## ferroelectric orthorhombic hafnium oxide, complex formed by silicon substituting for hafnium and silicon substituting for hafnium, charge +1, spin 1/2, about C1 symmetry, nucleus: Hf with 7 O at 2.04 to 2.32 Å, 2.32 Å from the atom with the most spin
r2SCAN on HSE06 geometries results
remark: a lower, rearranged state exists; the electron may be partly the host's own; the isotropic part lacks core polarization
isotropic ¹⁷⁷Hf hyperfine coupling a: -10.5 MHz
axial ¹⁷⁷Hf hyperfine coupling b (A∥ = a + 2b): -0.49 MHz